Calculated properties

Q: What does r2SCAN meta-GGA give for the (110) tetragonal ZnAg2SiSe4 surface in I-4 (terminated by a half layer of AgZn over Se)?
A: The Δz of surface Zn (positive away from the slab center) is -1.17 Å and the Δz of surface Ag (positive away from the slab center) is -0.80 Å.

Task: estimate the r2SCAN meta-GGA result for the (11-1) face of tilasite (CaMgAsO4F) (terminated by Ca over O, from the bulk band edges).
Answer: IP 6.43 eV

Q: What does r2SCAN meta-GGA give for the (100) tetragonal PbAu2Ca2 surface in P4/mbm (terminated by a half layer of Pb over Au)?
A: The Δz of surface Pb (positive away from the slab center) is -0.20 Å.

Task: estimate the HSE06 hybrid DFT result for the (105) tetragonal In2Ba3O5F2 surface in I4/mmm (terminated by a half layer of BaIn2O2 over Ba, from the bulk band edges).
Answer: electron affinity (EA) 0.65 eV